Calculated properties

formula	symmetry	system	lab value	functional	result
trigonal Sc₂Ge₂Te₅	#164	-	-	rev-vdW-DF2	lattice constant a 4.168 Å; lattice constant c 17.07 Å
L12 Au₃Cu	-	neutral Cu vacancy, supercell size: 32 atoms, chemical potential limit: Au-rich	-	r2SCAN	formation energy 0.23 eV
MoPt2-type VPt₂ (010) surface	-	t_film = 9.6 Å	-	PBEsol	density of states within about 0.2 eV of the Fermi level 1.203 states/eV per atom
monoclinic Bi₄Se₃S₃	#10	-	-	r²SCAN+D4	calculated band gap 0.84 eV
orthorhombic CoPd₂Ni (110) surface	#25	t_film = 6.4 Å	-	WC	density of states within about 0.2 eV of the Fermi level 1.309 states/eV per atom; spin polarisation near the Fermi level -72.43 %; largest spin moment on one atom 2.060 μB
tetragonal NiO (101) surface	#131	t_film = 7.3 Å	NiO (NaCl type, Fm-3m): work function 5.55 eV	RPBE	work function 4.88 eV
CoPt	-	(11-20) film, about 8 Å thick ({110} on the underlying cubic axes)	-	PBEsol	magnetic moment 1.15 μB/atom
tetragonal Li₂ZnCdP₂	#115	Pb-on-Li substitution (4-fold site), 12.5% Pb substitution	-	PBE	lattice constant a 4.323 Å; lattice constant c 6.138 Å; mean distance from the doped site to its 4 nearest neighbours 2.722 Å; change in volume per atom 9.320 %
NaNO2	Imm2	P substituting for O, 1 in 16	-	PBEsol	substitution energy 3.78 eV
trigonal Ta₃Nb₃CN₂	#143	-	-	PBEsol	density of states within about 0.4 eV of the Fermi level 0.331 states/eV per atom; energy of mixing from TaNbN and TaNbC in the P31m structure -24.07 meV/atom
orthorhombic HfZr₃O₈	#25	neutral Hf on the Zr site (site 1 of 2), 24-atom supercell	-	PBE0@PBE	calculated widest gap near the Fermi level 6.922 eV; calculated gap between filled and empty levels 6.922 eV
MgAl₂O₄ spinel	-	neutral Al vacancy, 28-atom supercell	-	PBE	mean outward shift of the defect site's first shell of neighbours 0.208 Å; largest shift of a host atom 0.232 Å